Calculated properties

## tetradymite-type Sb2SeTe2 [R-3m], +3.6% uniaxial strain along [0001], other dimensions held
PBE+D3(BJ) results
average distance from each atom to its closest neighbor: 2.995 Å
shortest Se–neighbor distance in the first coordination shell: 3.009 Å
d_max from Se to its first coordination shell: 3.009 Å

## InAlO3 [R3c], +0.75% uniaxial strain along [1-100]
HSE06@PBE results
calculated E_gap: 4.0 eV